A W_Hf center in m-hafnium dioxide (μ_tot(q = +1) = 1 μB, μ_tot(q = 0) = 2 μB) was studied in DD-r²SCAN (remark: such values missed their lab check), where its vertical emission energy for radiative capture of an electron by the defect in charge state +1 equals 1.76 eV and its vertical optical ionization energy, electron to the conduction band, initial charge state 0 equals 3.81 eV.